r2SCAN predicts that monoclinic AgF₅Pd₂ (space group C2/m, no. 12) has a m_e* of 10.00 m0.

r2SCAN+rVV10 gives monoclinic AsSb₂SeY₄ (space group P2/m, no. 10) a DOS at E_F of 0.23 per eV per atom.

r2SCAN predicts that EuInGe2O7 (space group C2) has an average Eu Bader charge of 2.18 e, an average In Bader charge of 2.05 e, an average Ge Bader charge of 2.49 e and an average O Bader charge of -1.32 e.

r2SCAN gives orthorhombic Ga₃Pd₄Sr₂ (space group Cmce, no. 64) a principal component of the electric field gradient at the strontium site of 1.48 ×10²¹ V/m², an EFG asymmetry parameter η at the Sr site of 0.04, a magnitude of the Sr quadrupole coupling constant of 10.9 MHz and a highest ν_NQR(Sr) of 1.82 MHz.

r2SCAN+U+rVV10 gives monoclinic Cl₆Hg₂In₃Ti (space group C2/m, no. 12) a magnitude of the Ti spin magnetic moment with spin-orbit coupling of 0.85 Bohr magnetons and a total spin magnetic moment with spin-orbit coupling of 1.00 μB per formula unit.

r2SCAN+U+rVV10 predicts that rhombohedral Br₆KNa₂V (space group R3, no. 146) has a magnitude of the V quadrupole coupling constant of 8.98 MHz and a highest ν_NQR(V) of 1.92 MHz.

r2SCAN gives Ti2Fe2Ir2GaAl (space group P-4m2) a B/G ratio of 1.70, a longitudinal sound velocity of 6.17 km s⁻¹, a transverse wave speed c_T of 3.54 km s⁻¹, a Debye sound velocity v_D of 3.94 km s⁻¹, a Debye temperature (Θ_D) of 496 K and a theoretical minimum κ_L of 1.3 W/(m K).

r2SCAN gives trigonal CrO₆PtRh (space group P-31c, no. 163) a magnetisation μ_0M of 0.13 T and a Fermi-level spin polarization of 100 %.